First-principles data

Calculations on CoGa6Ir in No. 31 with PBEsol yield a mean distance from Co to its 8 nearest neighbours of 2.408 Å.